First-principles data

1. NaMnO$_{2}$ [P2/c], +0.75% uniaxial strain parallel to [001]: HSE06 hybrid DFT magnetic moment per atom 0.0 μB/atom
2. MnRh$_{2}$Ni$_{6}$ [C2/m]: HSE06 hybrid DFT magnetic moment per atom 1.1 μB/atom
3. Co$_{2}$GaGe [Fm-3m]: WC magnetic moment per atom 0.3 μB/atom
4. SnV$_{4}$CGe$_{4}$ [I-4m2]: BEEF-vdW magnetic moment per atom 0.4 μB/atom